First-principles data

Task: estimate the PET-OMat-S (machine-learned potential) result for LiAgSnSbAs in Pmm2, No. 25.
Answer: LiAgSnSb2–LiAgSnAs2 mixing energy (P-4m2 endmembers as reference) 9.753 meV/atom